an O dangling bond (backed by two Hf) near the interface of amorphous HfO2 on monolayer WS2, 1.2 Å into the amorphous HfO2 from interface 1 by TASK (remark: one site in one model; shallow levels aren't counted) -> stable charge across the gap of monolayer WS2 -1 e